Crystal; Space group; Case; Theory; Remark; Result
monoclinic zirconia; -; oxygen self-interstitial, charge +1, spin 1/2, about C1 symmetry, nucleus: O with 3 Zr at 2.07 to 2.15 Å and 1 O at 2.24 Å, 2.24 Å from the atom with the most spin; r2SCAN on HSE06 geometries; this charge is never the stable one; "quadrupole coupling eQVzz/h of ¹⁷O -1.99 MHz; net spin on the atom (in its Voronoi cell) 0.180 electrons"
Ni(iPr-amd) adsorbed on Ni/Si-terminated NiSi(111); -; iPr-amd: N,N'-diisopropylacetamidinate; rev-vdW-DF2; -; "net Bader charge on the adsorbate -0.81 e; work function change on adsorption (one adsorbate per 1.54 nm²) -0.99 eV; highest harmonic wavenumber of the adsorbate 3145 cm-1"
amorphous SiO2 with 4.1 OH/nm²; -; "reaction [C2H3O2]* + Ru(PhEt)(Et-chd) → [C2H3O2]Ru(PhEt)* + Et-chd (Ru(PhEt)(Et-chd) = (1-ethyl-1,4-cyclohexadiene)(ethylbenzene)ruthenium) at a full inhibitor layer of acetic acid (bound by AcOH + OH* → C2H3O2* + H2O; 3.4 per nm²), 1.45 nm² cell"; r2SCAN+rVV10; "not checked against measurements; one patch of a glass that a learned potential made; the slab has a lower form"; reaction energy (from the separated reactants to the separated products) 2.31 eV
AlN(10-10) surface terminated by one OH per top-layer Al and one H per top-layer N; -; reaction O-H* + HfCl4 → O-HfCl3* + HCl (first ligand exchange), 0.93 nm² cell; r2SCAN+rVV10; -; "zero-point correction to the activation barrier (from the adsorbed state) -0.08 eV; zero-point correction to the transition-state energy (relative to the separated reactants) -0.04 eV; zero-point correction to the adsorption energy before reaction 0.04 eV"
titanium aluminide; P4/mmm; phosphorus at an interstitial site, under 1 bar of P2, if no compound forms; r2SCAN; "not checked against measurements; run without spin, though r2SCAN would give the crystal moments"; "log10 of the solubility in P atoms per host atom (100 °C) -5.5; log10 of the solubility in P atoms per host atom (400 °C) -5.5; log10 of the solubility in P atoms per host atom (800 °C) -5.4"
hydroxylated monoclinic HfO2 (-111) facet with 2.3 terminal OH and 2.3 μ-OH groups per nm²; -; C atom (bonded to 3 H and S) of intact adsorbed MeSO3H, coverage 0.76 per nm²; r2SCAN+rVV10; at best metastable, as a reacted form is lower; "bond length C-H 1.09 Å; bond length C-S 1.75 Å; height above the adsorbate-free surface's top heavy atom 2.8 Å"
the second transition state in the aqueous cleavage of the Si-H bond of SiF3-H by water; -; "3 further explicit waters, in pure water, associative path; at this point: H transfer"; ωB97M-V/SMD//B3LYP-D4; -; "Si-H Wiberg bond order (bond to the leaving group) 0.83; intrinsic atomic orbital charge on the central Si 1.78 e; intrinsic atomic orbital charge on the leaving H -0.25 e"
a-GaZnO (Ga:Zn = 1:2); -; Ga atom (bonded to 4 O at 1.80 to 1.87 Å) (the 3rd highest in coupling of 3 such), defect-free, quenched sample 2; r2SCAN; "such values missed their lab check; a learned potential made the glass"; "quadrupole coupling C_Q of ⁷¹Ga -17.5 MHz; field-gradient asymmetry η 0.40"
P21/c HfO2 with 18.8% of the cations replaced by Y, charge-balanced by O vacancies at 4.69% site concentration; -; stress-free, one quasi-random Hf26Y6O61 cell; PBEsol; -; "mean static permittivity (at fixed strain) 17.5; lowest principal static permittivity (at fixed strain) 15.6; middle principal static permittivity (at fixed strain) 18.0; highest principal static permittivity (at fixed strain) 19.0"
ditungsten boride; I4/mcm; r2SCAN structure; r2SCAN + Boltzmann transport with a constant mean free path; "not checked against measurements; the lattice has imaginary phonons at 295 K in one or more functionals"; "transverse orbital magnetoresistance Δρ/ρ (averaged over three axes, with field times mean free path at 100 T nm) 1.9 %; transverse orbital magnetoresistance Δρ/ρ (averaged over three axes, with field times mean free path at 1000 T nm) 39 %; longitudinal orbital magnetoresistance Δρ/ρ (averaged over three axes, with field times mean free path at 100 T nm) 0.68 %; longitudinal orbital magnetoresistance Δρ/ρ (averaged over three axes, with field times mean free path at 1000 T nm) 13 %"
gaseous SnFI3⁻; -; doublet, anion of: fluorotriiodotin; ωB97X-D3(BJ); -; "zero-point energy 0.086 eV; lowest harmonic wavenumber 15 cm-1; highest harmonic wavenumber 558 cm-1"
β-Si3N4; P63/m; vacancy on N's site, 2c (on the threefold axis) N site, charge +1, no free-carrier scattering, 1e20 defects/cm³; PBEsol (partly with r2SCAN force constants) + T-matrix and Boltzmann transport; "the same calculation in r2SCAN missed its lab check on dopants that give free carriers; the defect's scattering is probably a little low; this method makes the pure crystal's conductivity far too high; a lower structure may have been missed; this charge state may not be the stable one"; "lattice thermal conductivity at 300 K (perpendicular to c) 63.3 W/(m K); lattice thermal conductivity at 300 K (along c) 138 W/(m K)"
Y substituting for Al at the (10-14) twin boundary in corundum Al2O3; -; substituting on the most open Al site, charge 0, one solute atom per 0.67 nm²; r2SCAN; not checked against measurements; segregation energy from a substitutional site in bulk Al2O3 (negative if bound) -2.16 eV
reaction Rh(acac)(cod)* + O* → Rh(cyclo[CH2CH2CHCHCH2CHCHCH])(acac)* + OH* on Rh(111); -; acac: acetylacetonate, cod: 1,5-cyclooctadiene; RPBE//rev-vdW-DF2; this method puts whole depositions too far uphill; reaction energy (each species adsorbed separately) 0.53 eV
W(110) (clean surface); -; "HfCl4 adsorbed on a full inhibitor layer of butyl(dimethylamino)dimethylsilane (bound by SiMe2(nBu)(NMe2) → SiC8H20N* + ½ H2; 2.0 per nm²), less one molecule per cell,, 1.48 nm² cell, gas at 10 Pa"; transition-state theory on r2SCAN+rVV10; "not checked against measurements; it binds more strongly between the inhibitors; with estimated vibrations"; log10 of the equilibrium fractional coverage by the intact molecule, ignoring reactions (250 °C) -7.8
zinc- and hafnium-codoped wurtzite Al0.75Sc0.25N, with 4.17% and 4.17% of cation sites occupied, respectively; -; stress-free, one quasi-random Al32Sc12Hf2Zn2N48 cell, single domain; PBEsol; not checked against measurements; "elastic constant C11 298 GPa; elastic constant C12 145 GPa; elastic constant C13 130 GPa; elastic constant C33 207 GPa; elastic constant C44 92 GPa"
a-InZnO (In:Zn = 1:3); -; "O atom (of a hydroxyl; neighbours Zn at 1.98 Å (which has 4 O), Zn at 2.05 Å (4 O), Zn at 2.21 Å (4 O); H at 0.969 Å; 0.97 Å from the defect) at interstitial H (charge +1; as a hydroxyl; nearest metals Zn at 2.4 Å, Zn at 2.4 Å, Zn at 2.5 Å, Zn at 2.9 Å and Zn at 2.9 Å)"; LAK on r2SCAN geometries; "such values missed their lab check; a learned potential made the glass"; "quadrupole coupling C_Q of ¹⁷O -6.42 MHz; field-gradient asymmetry η 0.61"
an adlayer of atomic H on Co/Si-terminated CoSi2(110); -; 1.21 nm² cell; optB88-vdW//rev-vdW-DF2; not checked against measurements; "mean formation energy per adsorbate (0.8 per nm², against H2(g)) -0.23 eV; mean formation energy per adsorbate (4.9 per nm², against H2(g)) -0.28 eV; mean formation energy per adsorbate (7.4 per nm², against H2(g)) -0.27 eV; mean formation energy per adsorbate (9.9 per nm², against H2(g)) -0.28 eV; mean formation energy per adsorbate (12.4 per nm², against H2(g)) -0.26 eV; mean formation energy per adsorbate (14.8 per nm², against H2(g)) -0.23 eV"
ZnEt2 adsorbed on Si0.5Ge0.5(100), with OH on each dimer's Si and H on its Ge, on alternate sides of the row; -; coverage 0.82 per nm², reacted: split into ZnC2H5 (on Ge and O) and C2H5 (on Si), 1 Zn-C bond opened; RPBE-D3//r2SCAN+rVV10; "not checked against measurements; one random arrangement of the alloy; other products may be lower"; reactive adsorption energy from the gas (negative if exothermic) -1.09 eV
Ru(0001) with one hcp-bound O atom per four top-layer Ru atoms (2×2 periodicity); -; "Cl atom (bonded to 3 Ru of the surface; one of 2 alike) of reacted Si2Cl6 (split into Cl4Si2 (on O and Ru) and 2 × Cl (on Ru)), coverage 0.99 per nm²"; RPBE ΔSCF on r2SCAN+rVV10 geometries; "its lab check passed, but had no case like this; other products may be lower"; core-level Cl 2p3/2 binding energy (from the Fermi level, calibrated to one measured line) 198.61 eV
H-terminated Si(111) with one H per top-layer Si atom; -; etch step (*Si)SiHF2 → *SiF + SiHF(g) (SiHF leaving), 1.15 nm² cell; ωB97M-V//r2SCAN+rVV10; r2SCAN+rVV10 missed its lab check on desorption; reaction energy (to the separated products) 2.62 eV
P42/nmc-phase HfO2 whose cation sites are 6.25% Mg and whose O sites are 3.12% vacant, the vacancies compensating the dopant; -; clamped to the polar phase's (111) plane at +2% biaxial strain, in its own lowest orientation, one quasi-random Hf30Mg2O62 cell; r2SCAN+rVV10; the tetragonal cell is distorted, and is tetragonal only on average; "volume per cation site 33.26 Å³; mean in-plane stress (positive if tensile) 4.0 GPa"
diffusion of the Si self-interstitial along the Σ11 (113)[1-10] symmetric tilt grain boundary in fluorite NiSi2; -; -; PBEsol; "not checked against measurements; the defect's lowest form includes an antisite, and might come apart"; segregation energy from the same defect in bulk NiSi2 (negative if bound) -3.06 eV
cubic SrTiO3; Pm-3m; S on O's site; r2SCAN; -; "Bader charge of the S atom (defect charge +4) 1.16 e; Bader charge of the S atom (defect charge 0) -1.19 e"
a-InGaZnO (In:Ga:Zn = 4:1:1) with one O atom replaced by F; -; at an O site originally bonded to In at 2.11 Å, In at 2.11 Å, In at 2.11 Å; HISS; "a learned potential made the glass; not checked against measurements; one site in one model; may include the glass's own relaxation; in a larger cell the conduction band may take its electrons"; transition level below conduction band (+1/-1) -0.74 eV
gas-phase dissociation TaCl2(NMe2)⁻ → TaCl(NMe2) + Cl⁻; -; -; ωB97M-V//ωB97X-D3(BJ); "not checked against measurements; a ground state's spin is unsure; spin-contaminated"; dissociation energy at 0 K 2.08 eV
gas-phase reaction Hf(CH3O)3Cp + cyclo[NHSiH2NHSiH2] → Hf(cyclo[NSiH2NHSiH2])(CH3O)2Cp + CH3OH; -; "second reactant: a molecular model of a silazane ring of two Si; surface modeled: silicon nitride"; ωB97X-D3(BJ); -; "Hf-N distance (new bond in the first product) 2.06 Å; Hf-N Mayer bond order (new bond in the first product) 0.93; Hirshfeld charge on the Hf in the first product 0.72 e; H-O distance (new bond in the second product) 0.96 Å; H-O Mayer bond order (new bond in the second product) 0.98"
amorphous In-Ga-Zn oxide (In:Ga:Zn = 2:1:1); -; "In atom (neighbours O at 2.05, 2.07, 2.11 and 2.31 Å; H at 1.88 Å; nearest metal Ga at 3.12 Å; 1.88 Å from the defect) at an O vacancy holding one H (charge +1; as H on metal; the missing O was bonded to 4 In; nearest metals In at 2.0 Å, In at 2.3 Å, In at 2.5 Å, In at 2.7 Å and In at 3.6 Å)"; r2SCAN; "not checked against measurements; a learned potential made the glass; without the cell's charged background, about 0.2 eV higher per unit of positive charge; with the core hole its sign may differ"; "initial-state In 1s binding-energy shift (relative to its element's mean in the defect-free film) 0.28 eV; initial-state In 1s binding-energy shift (relative to the same atom without the defect) 0.41 eV"
polar orthorhombic (Pca21) Hf0.5Zr0.5O2 with Tm on 18.8% of the cation sites and compensating vacancies on 4.69% of the O sites; -; stress-free, one quasi-random Hf13Zr13Tm6O61 cell, single domain, axis 1 the long one and 3 along the polarization as counted from fluorite; HSE06; "not checked against measurements; the polar phase is strongly distorted"; "piezoelectric constant e33 -0.29 C/m²; piezoelectric constant e31 -0.06 C/m²; piezoelectric constant e32 -0.58 C/m²; piezoelectric constant e15 0.18 C/m²; piezoelectric constant e24 0.70 C/m²"
Al7BN8; Cm; oxygen at an interstitial site, an ordered alloy; r2SCAN with HSE06 band edges; "a lower state may be missing; the guest may have taken a host atom's site"; highest stable charge 2 e
ditantalum nitride; P-31m; Ti in solid solution, rich limits set by the pure elements or spontaneous vacancies, ignoring other compounds; r2SCAN; this method missed its lab check; "equilibrium activation energy of diffusion by Ta vacancies, from its most stable site (Ta-rich) 6.12 eV; equilibrium activation energy of diffusion by Ta vacancies, from its most stable site (N-rich) 4.58 eV"
isolated neutral Cu–Xe atom pair; -; lowest electronic state found, relative to the separate atoms; scalar-relativistic LDA; not checked against measurements; "interaction energy (0.3 Å apart) 9438.7 eV; interaction energy (0.35 Å apart) 6342.8 eV; interaction energy (0.4 Å apart) 4460.5 eV; interaction energy (0.45 Å apart) 3155.8 eV; interaction energy (0.5 Å apart) 2252.1 eV; interaction energy (0.6 Å apart) 1233.3 eV"